O3-NaTiS2, (11-20) slab, 6.9 Å film
functional: PBEsol
electronic DOS in a window of about ±0.2 eV centered on the Fermi energy: 0.559 states/eV per atom

Pb3 Yb1 in Pm-3m, No. 221, (111) slab, 11.1 Å film
functional: BLYP
remark: doubtful
electronic DOS in a window of about ±0.2 eV centered on the Fermi energy: 0.416 states/eV per atom